DFT results

ilmenite-type NiMnO3 (R-3), at 300 K by r2SCAN+U -> lattice thermal conductivity κ$_{L}$ 25 W m-1 K-1, k$_{L}$ (no isotope scattering) 25 W m-1 K-1, phonon thermal conductivity for a grain size of 100 nm 12 W m-1 K-1, lattice thermal diffusivity (D$_{lat}$) 7.9 mm²/s, C$_{V}$ per unit volume 3.14 MJ/(m³ K), anharmonic phonon linewidth as a percentage of phonon frequency (weighted by heat capacity) 0.80
GaAlO2 (R-3m), at 600 K by r2SCAN (remark: These force constants put the top of the spectrum at 736 cm⁻¹, where frozen waves give 822, so the fit is doubtful) -> κ$_{ph}$ ∥ a 20 W m-1 K-1, lattice thermal conductivity along [010] 20 W m-1 K-1, lattice thermal conductivity along the c axis 8.8 W m-1 K-1
NiRhTeO$_{6}$ (P4$_{2}$nm, No. 102), evaluated at temperature T = 600 K by r2SCAN+U -> lattice thermal conductivity κ$_{L}$ 13 W m-1 K-1, k$_{L}$ (no isotope scattering) 13 W m-1 K-1, phonon thermal conductivity for a grain size of 100 nm 8.6 W m-1 K-1, lattice thermal diffusivity (D$_{lat}$) 3.5 mm²/s, C$_{V}$ per unit volume 3.55 MJ/(m³ K), anharmonic phonon linewidth as a percentage of phonon frequency (weighted by heat capacity) 1.9
Zr$_{2}$SeS$_{3}$ (C2/m, No. 12), evaluated at temperature T = 300 K by r2SCAN+rVV10 -> κ$_{ph}$ ∥ a 5.0 W m-1 K-1, lattice thermal conductivity along [010] 11 W m-1 K-1, lattice thermal conductivity along the c axis 9.8 W m-1 K-1
ZrTi3N4 (Pm-3m), at 600 K by r2SCAN (remark: metallic, and in good metals electrons carry most of the heat; by r2SCAN, their part is 33 W/(m K) at 300 K; the lattice part leaves out scattering by electrons, so may be too high) -> lattice thermal conductivity κ$_{L}$ 11 W m-1 K-1, k$_{L}$ (no isotope scattering) 11 W m-1 K-1, phonon thermal conductivity for a grain size of 100 nm 6.9 W m-1 K-1, lattice thermal diffusivity (D$_{lat}$) 2.8 mm²/s, C$_{V}$ per unit volume 3.76 MJ/(m³ K), anharmonic phonon linewidth as a percentage of phonon frequency (weighted by heat capacity) 3.9
Sr2ZrSnO6 (P21/c), at 300 K by r2SCAN -> κ$_{ph}$ ∥ a 4.1 W m-1 K-1, lattice thermal conductivity along [010] 4.5 W m-1 K-1, lattice thermal conductivity along the c axis 4.4 W m-1 K-1
Ba$_{5}$SrTe$_{6}$ (C2/m, No. 12), evaluated at temperature T = 300 K by r2SCAN+rVV10 -> κ$_{ph}$ ∥ a 6.1 W m-1 K-1, lattice thermal conductivity along [010] 5.5 W m-1 K-1, lattice thermal conductivity along the c axis 6.0 W m-1 K-1
SrCuScSe$_{3}$ (Cmcm, No. 63), evaluated at temperature T = 300 K by r2SCAN -> κ$_{ph}$ ∥ a 3.2 W m-1 K-1, lattice thermal conductivity along [010] 1.4 W m-1 K-1, lattice thermal conductivity along the c axis 1.6 W m-1 K-1
jadeite (NaAlSi$_{2}$O$_{6}$), evaluated at temperature T = 600 K by r2SCAN -> lattice thermal conductivity κ$_{L}$ 4.7 W m-1 K-1, k$_{L}$ (no isotope scattering) 4.7 W m-1 K-1, phonon thermal conductivity for a grain size of 100 nm 4.0 W m-1 K-1, lattice thermal diffusivity (D$_{lat}$) 1.3 mm²/s, C$_{V}$ per unit volume 3.56 MJ/(m³ K), anharmonic phonon linewidth as a percentage of phonon frequency (weighted by heat capacity) 3.1
CaNbSbO6 (P-31c), at 600 K by r2SCAN -> κ$_{ph}$ ∥ a 3.8 W m-1 K-1, lattice thermal conductivity along [010] 3.8 W m-1 K-1, lattice thermal conductivity along the c axis 1.9 W m-1 K-1
gamma-InSe (R3m, No. 160), evaluated at temperature T = 600 K by r2SCAN+rVV10 -> lattice thermal conductivity κ$_{L}$ 3.5 W m-1 K-1, k$_{L}$ (no isotope scattering) 3.6 W m-1 K-1, phonon thermal conductivity for a grain size of 100 nm 2.4 W m-1 K-1, lattice thermal diffusivity (D$_{lat}$) 2.6 mm²/s, C$_{V}$ per unit volume 1.39 MJ/(m³ K), anharmonic phonon linewidth as a percentage of phonon frequency (weighted by heat capacity) 2.3
EuFeTeO6 (P-31c), at 600 K by r2SCAN+U -> κ$_{ph}$ ∥ a 3.1 W m-1 K-1, lattice thermal conductivity along [010] 3.1 W m-1 K-1, lattice thermal conductivity along the c axis 2.9 W m-1 K-1
Ca$_{2}$ZnN$_{2}$ (I4/mmm, No. 139), evaluated at temperature T = 300 K by r2SCAN -> lattice thermal conductivity κ$_{L}$ 12 W m-1 K-1, k$_{L}$ (no isotope scattering) 13 W m-1 K-1, phonon thermal conductivity for a grain size of 100 nm 8.1 W m-1 K-1, lattice thermal diffusivity (D$_{lat}$) 5.6 mm²/s, C$_{V}$ per unit volume 2.16 MJ/(m³ K), anharmonic phonon linewidth as a percentage of phonon frequency (weighted by heat capacity) 1.4
LiSr3OsO6 (R-3c), at 300 K by r2SCAN -> κ$_{ph}$ ∥ a 3.1 W m-1 K-1, lattice thermal conductivity along [010] 3.1 W m-1 K-1, lattice thermal conductivity along the c axis 3.4 W m-1 K-1
CaCuGe$_{2}$O$_{6}$ (P2$_{1}$/c, No. 14), evaluated at temperature T = 300 K by r2SCAN -> lattice thermal conductivity κ$_{L}$ 3.4 W m-1 K-1, k$_{L}$ (no isotope scattering) 3.4 W m-1 K-1, phonon thermal conductivity for a grain size of 100 nm 2.7 W m-1 K-1, lattice thermal diffusivity (D$_{lat}$) 1.3 mm²/s, C$_{V}$ per unit volume 2.64 MJ/(m³ K), anharmonic phonon linewidth as a percentage of phonon frequency (weighted by heat capacity) 2.2
Nd$_{3}$Si$_{2}$O$_{8}$Cl (C2/c, No. 15), evaluated at temperature T = 300 K by r2SCAN -> lattice thermal conductivity κ$_{L}$ 1.8 W m-1 K-1, k$_{L}$ (no isotope scattering) 1.8 W m-1 K-1, phonon thermal conductivity for a grain size of 100 nm 1.5 W m-1 K-1, lattice thermal diffusivity (D$_{lat}$) 0.82 mm²/s, C$_{V}$ per unit volume 2.15 MJ/(m³ K), anharmonic phonon linewidth as a percentage of phonon frequency (weighted by heat capacity) 3.4